Simulation summary

We ran MS0 on PoSe3 (Im-3m) (+2.25% biaxial strain in the (001) plane) (remark: doubtful) and found that its E_strain is 9.637 meV/atom.

We ran r2SCAN+D3(BJ) on Be2F3I (Cm) (+1.5% uniaxial strain along [010], other dimensions held) and found that its E_strain is 1.124 meV/atom and its σ_uniaxial (tensile > 0) is 1.660 GPa.

When Al2 Ni3 Pd1 Ti2 (P3m1, #156) (-2% uniaxial strain along [1-100]) is calculated with EAM (force field), the E_strain is 0.910 meV/atom and the σ_uniaxial (tensile > 0) is -0.993 GPa.

When Ge1 O4 Si1 (I-4, #82) (+5.4% shear strain between [100] and [001]) is calculated with SevenNet-l3i5 (machine-learned potential), the E_strain is 3.596 meV/atom and the τ_shear is 1.346 GPa.

We ran r2SCAN on Ag1 Au3 In2 Sn3 (P3m1, #156) (+4.5% shear strain between [11-20] and [0001]) and found that its E_strain is 2.017 meV/atom and its τ_shear is 0.716 GPa.

We ran MACE-MPA-0 (machine-learned potential) on In₆S₇ (hexaindium heptasulfide) (P2₁/m, #11) (+1.5% biaxial strain in the (001) plane) and found that its E_strain is 2.367 meV/atom and its mean in-plane normal stress in the tension-positive convention is 1.027 GPa.

When Co1 Fe3 Ni8 (Cmmm, #65) (+1% biaxial strain in the (001) plane) is calculated with PET-OMat-S (machine-learned potential), the E_strain is 1.695 meV/atom and the mean in-plane normal stress in the tension-positive convention is 2.382 GPa.

When C40 tungsten disilicide (+2% uniaxial strain along [0001], other dimensions held) is calculated with vdW-DF3-opt1, the E_strain is 6.195 meV/atom and the σ_uniaxial (tensile > 0) is 7.521 GPa.